Computed values

We ran ωB97M-V/SMD//B3LYP-D4 with 12 explicit outer waters on [Mn(C₆H₅O₇)(OH)(H₂O)₄]2- in aqueous media (octahedral, sextet, ligand bound by 1 carboxyl O, protonated at alcohol O; ligand, in any protonation state: citrate) and found that its total intrinsic atomic orbital charge on the outer waters is -0.57 e. We ran r2SCAN+rVV10 on polar orthorhombic (Pca21) Hf0.5Zr0.5O2 with Y on 6.25% of the cation sites and Ta on 6.25% of the cation sites ((001) film at 0% biaxial strain, one quasi-random Hf14Zr14Y2Ta2O64 cell, uniform polarization reversal through the tetragonal structure) (remark: this method missed its lab check; real films switch at far lower fields) and found that its intrinsic coercive field from the path's steepest slope (forward) is 13.8 MV/cm and its intrinsic coercive field from the path's steepest slope (backward) is 11.9 MV/cm. When the reaction Ni(CO)₄* → Ni(CO)₃* + CO* on Si-terminated NiSi₂(111) precovered with 5.2 CO per nm² (1.15 nm² of surface per periodic cell) is calculated with r2SCAN+rVV10//rev-vdW-DF2 (remark: the same calculation in rev-vdW-DF2 missed its lab check on clean surfaces' barriers; the surface itself rearranges), the activation barrier from the adsorbed reactant is 0.53 eV and the energy of the transition state less that on the clean surface, both relative to the gas is -0.04 eV. When an O atom (bonded to 4 In; 2.84 Å from the defect) at an O vacancy holding one H (charge +1; as H on metal; the missing O was bonded to 1 In, 1 Ga and 1 Zn; nearest metals Zn at 1.9 Å, In at 2.2 Å, In at 3.0 Å, Zn at 3.1 Å and Zn at 3.1 Å) in amorphous oxide with a metal composition of In:Ga:Zn = 2:1:3 is calculated with DFT (r2SCAN) (remark: such values missed their lab check; a learned potential made the glass; includes a lasting rearrangement of the glass), the quadrupole coupling C_Q of ¹⁷O is 2.41 MHz and the field-gradient asymmetry η is 0.68. We ran r2SCAN ΔSCF on r2SCAN+rVV10 geometries on a C atom (in C10H26HfN3; bonded to 2 H, N and C; one of 5 alike) of the adsorbed product of the step O-Hf(NEt2)3* → O-Hf(NHEt)(NEt2)2* + CH2=CH2 (earlier: Hf(NEt2)4 binds at O-H and loses NEt2 as HNEt2) on α-cristobalite SiO₂(101) with 4.9 Q³ silanols/nm² (surface concentration Γ = 0.61 nm⁻²) (remark: not checked against measurements; the product may have lower forms) and found that its core-level C 1s binding-energy shift (relative to C bonded to 2 H, N and C in gaseous Hf(NEt2)4, a mean over 8 such atoms) is 0.07 eV, its initial-state part of the C 1s shift (relative to C bonded to 2 H, N and C in gaseous Hf(NEt2)4, a mean over 8 such atoms) is 0.45 eV and its final-state (screening) part of the C 1s shift (relative to C bonded to 2 H, N and C in gaseous Hf(NEt2)4, a mean over 8 such atoms) is -0.38 eV. We ran HISS on C at the O position in monoclinic ZrO₂ (space group P2₁/c) (at the O site with 3 Zr neighbors (average distance 2.09 Å), spin moment 1 μB in the +1 charge state and 0 μB in the 0 charge state, with the 0 charge state in a metastable structure) (remark: one charge is never the lowest (negative U); such values missed their lab check) and found that its relaxation energy (charge +1, from the geometry of charge 0) is 1.15 eV, its Huang Rhys factor (charge +1, from the geometry of charge 0) is 22, its effective phonon energy (charge +1, along the +1/0 configuration coordinate) is 46 meV, its relaxation energy (charge 0, from the geometry of charge +1) is 1.10 eV, its Huang Rhys factor (charge 0, from the geometry of charge +1) is 21 and its effective phonon energy (charge 0, along the +1/0 configuration coordinate) is 45 meV. When Sn at the Hf position paired with S at the O position in m-HfO₂ (charge +1, spin 1/2, on the O site with 3 Hf at a mean 2.08 Å, about C1 symmetry, nucleus: Hf with 6 O at 2.03 to 2.23 Å and 1 S at 2.82 Å, 2.82 Å from the atom with the most spin) is calculated with DD-PBE0 on HSE06 geometries (remark: this charge is never the stable one; the isotropic part lacks core polarization), the isotropic ¹⁷⁷Hf hyperfine coupling a is 6.97 MHz and the axial ¹⁷⁷Hf hyperfine coupling b (A∥ = a + 2b) is 4.15 MHz. We ran DFT (r2SCAN) on an interstitial H atom paired with Mg at the Al position in AlN (spin magnetic moments of 0 and 1 μB in charge states 0 and -1, respectively, metastable in charge state -1) (remark: one charge is never the lowest (negative U); one vibration describes it poorly; from an extrapolated curve; such barriers missed their lab check, and real ones can be far lower) and found that its classical capture barrier from the configuration-coordinate curves (electron capture at charge 0) is 0.59 eV and its Marcus capture barrier (electron capture at charge 0) is 0.49 eV.